With r²SCAN+rVV10, we obtain for a full inhibitor layer of butanal (bound by butanal + H* → C4H9O*) on β-Si3N4(0001) with 6.0 OH and 6.0 NH per nm² (1.50 nm² cell, 6.0 molecules per nm²) (remark: the slab has a lower form; this layer may not form) a diameter of the widest opening once the most weakly held molecule is removed of 2.1 Å, a fraction of the surface covered by the molecules' van der Waals spheres of 1, a diameter of the widest opening of 0.3 Å and a mean height of the molecules' top atoms above the surface of 5.5 Å.
Calculations on a full inhibitor layer of trichloro(propyl)silane (bound by Si(nPr)Cl3 → SiC3H7* + 3 Cl*) on W(110) (clean surface) (inhibitor coverage 1.3 nm⁻² (molecules), 1.48 nm² cell) with r²SCAN+rVV10 yield a diameter of the widest opening once the most weakly held molecule is removed of 6.2 Å, a fraction of the surface covered by the molecules' van der Waals spheres of 0.71, a diameter of the widest opening of 2.8 Å and a mean height of the molecules' top atoms above the surface of 5.7 Å.